Simulation summary

At the GGA-PBEsol level, InSiP [R3m, No. 160] shows a bulk modulus K of 72 GPa.
At the HSE level, Ba₄PoTe₃ [Pm3̄m, No. 221] shows a bulk modulus K of 29 GPa.
According to HSE, KRbTl₂O₂ [Cm, No. 8] has a bulk modulus K of 21 GPa.
At the PET-OMat-S (machine-learned potential) level, In₃GaSbAs₃ [Amm2, No. 38] shows a bulk modulus K of 47 GPa.
At the GGA-PBEsol level, ScAlTa2O8 [Imm2] shows a bulk modulus K of 217 GPa.
According to GGA-PBEsol, TiMo₃CN₃ [P3m1, No. 156] has a bulk modulus K of 353 GPa.
According to rigid-ion Morse (force field), Ca4MgZnO6 [C2/m] has a bulk modulus K of 131 GPa.
According to DFT-LDA, Au3TaS4 [P-43m] has a bulk modulus K of 45 GPa.